Computed values

formula  case  functional  remark  shortest bond length O-Hf [Å]  longest bond length O-Hf [Å]  bond length O-Zn (to the adsorbate) [Å]
a-HfO2 with OH coverage of 6.7 nm⁻²  surface O atom (bonded to 2 Hf, and to Zn of the adsorbate; 1.0 Å below the adsorbate-free surface's top heavy atom) beside the adsorbed product of the step O-H* + ZnEt2 → O-ZnEt* + C2H6, θ = 0.84 nm⁻²  r2SCAN+rVV10  one small patch, and a learned potential made the glass; the product may have lower forms  2.02  2.10  1.95